Simulation summary

r2SCAN gives an O atom (bonded to 2 In and 2 Ga; 3.60 Å from the defect) at interstitial H (charge -1; as H on metal; nearest metals Zn at 1.7 Å, In at 2.1 Å, Zn at 2.9 Å, Ga at 3.0 Å and In at 3.2 Å) in glassy InGaZnO₄ (remark: not checked against measurements; a learned potential made the glass; usually not the lowest form at this charge; includes a lasting rearrangement of the glass; without the cell's charged background, about 0.2 eV higher per unit of positive charge; with the core hole its sign may differ) an initial-state contribution to the O 1s binding energy shift from the average over O atoms in the defect-free film of 0.51 eV and an O 1s binding energy shift without final-state effects, relative to the same atom in the absence of the defect of -0.06 eV. transition-state theory on rev-vdW-DF2//r2SCAN+rVV10 predicts that tetrakis(dimethylamido)zirconium adsorbed on methylated amorphous SiO2 (a model of SiOCH), with 2.8 Si-CH3 and 1.4 OH per nm² (1.45 nm² cell, gas at 10 Pa) (remark: not checked against measurements; one patch of a glass that a learned potential made; the slab may have a lower form) has a lg θeq for molecular adsorption at 250 °C, with no reactions considered of -9.5.